Simulation summary

Crystal	System	Functional	Remark	Result
S adatom on W(100)	sulfur coverage of 1.2 nm⁻², most stable position	r²SCAN+rVV10 on rescaled rev-vdW-DF2 geometries	the same calculation in rev-vdW-DF2 missed its lab check on pure metals	formation energy of adsorbed S from H2S(g) with H2(g) as by-product (negative means exothermic) -3.19 eV
atomic N on the Ni/Si-terminated NiSi(010) surface	axes b < a < c, 1.7 N atoms/nm², most stable site	rev-vdW-DF2	this method missed its lab check on pure metals	E_ads(N) vs. NH3(g) − 3/2 H2(g) (exothermic if < 0) -0.22 eV
bare AlAs (110) surface	reaction Sb2(g) → Sb2* (adsorption of a growth species), slab area 1.36 nm² per cell	rev-vdW-DF2//r²SCAN+rVV10	not checked against measurements	adsorption energy, negative when bound -1.84 eV
atomic P adsorbate on the TiSi (210) facet terminated by both Si and Ti	axes b < c < a, 1.0 P atoms/nm², most stable site	RPBE on rescaled rev-vdW-DF2 geometries	the same calculation in rev-vdW-DF2 missed its lab check on pure metals	E_ads(P) vs. PH3(g) − 3/2 H2(g) (exothermic if < 0) -0.69 eV
atomic S on the Si/Ti-terminated C54-TiSi2(131) surface	axes a < b < c, 1.4 S atoms/nm², most stable site	r²SCAN+rVV10 on rescaled rev-vdW-DF2 geometries	the same calculation in rev-vdW-DF2 missed its lab check on pure metals	formation energy of adsorbed S from H2S(g) with H2(g) as by-product (negative means exothermic) -2.40 eV
atomic F on the ferromagnetically ordered Co(0001) surface	fluorine coverage of 2.1 nm⁻², most stable position	RPBE on rescaled rev-vdW-DF2 geometries	the same calculation in rev-vdW-DF2 missed its lab check on pure metals	adsorption energy of F referenced to gaseous HF minus ½ H2, negative if exothermic -0.34 eV
F adatom on Rh(100)	fluorine coverage of 1.7 nm⁻², most stable position	rev-vdW-DF2	this method missed its lab check on pure metals	adsorption energy of F referenced to gaseous HF minus ½ H2, negative if exothermic -0.22 eV
clean GaAs(001)-c(4×4)α surface	reaction InCH3(g) → InCH3* (adsorption of a growth species), periodic surface cell, 1.28 nm²	r²SCAN+rVV10	not checked against measurements; a bond of the slab itself opens	adsorption energy (negative values indicate binding) -2.04 eV
atomic C on the Al-terminated γ-TiAl(110) surface	indices of the four-atom cell, 1.5 C atoms/nm², most stable site	r²SCAN+rVV10 on rescaled rev-vdW-DF2 geometries	the same calculation in rev-vdW-DF2 missed its lab check on pure metals; the slab may have a lower magnetic state	chemisorption energy of C for μ_C = E(CH4) − 2 E(H2) (gas-phase references, negative if exothermic) 1.34 eV
O adatom on Ru(10-11)	oxygen coverage of 1.5 nm⁻², most stable position	r²SCAN+rVV10 on rescaled rev-vdW-DF2 geometries	the same calculation in rev-vdW-DF2 missed its lab check on pure metals	formation energy of adsorbed O from H2O(g) with H2(g) as by-product (negative means exothermic) -0.70 eV
S adatom on Pd(100)	sulfur coverage of 1.6 nm⁻², most stable position	r²SCAN+rVV10 on rescaled rev-vdW-DF2 geometries	the same calculation in rev-vdW-DF2 missed its lab check on pure metals	formation energy of adsorbed S from H2S(g) with H2(g) as by-product (negative means exothermic) -2.66 eV
one Kr atom on free-standing monolayer 1H-MoS2 with a hole of one ring (three Mo and three S columns)	-	RPBE-D3(0) on r²SCAN+rVV10 geometries	r2SCAN+rVV10 missed its lab check on the few such cases measured; the empty sheet may be in a higher spin state	physisorption binding energy Eb (negative for a bound state) -0.360 eV